Simulation summary

Crystal	Symmetry	Method	Calculated energy band gap [eV]
Cs3Mg2F7	I4/mmm	DFT-HSE06	8.6
Cs8FeAu8I16Br7	P1	r²SCAN+rVV10	0.0
GeSiSe3	C2/m	DFT-HSE06	1.6
USb2O6	C2/m	DD-RSH-CAM with spin-orbit coupling	3.5